a free-standing (001) film of 6 cation layers cut from polar orthorhombic (Pca21) HfO2, polar axis c, 1×2 cell, with 2 × (OH⁻ added on the positive face and H⁺ added on the negative face), doped with 1 Zr for Hf per 52 Å² cell, dopants in the outermost cation layer at the polarization's positive face; r2SCAN+rVV10 (remark: not checked against measurements); solution energy (taking up monoclinic ZrO2 and giving off monoclinic HfO2) -0.121 eV per Zr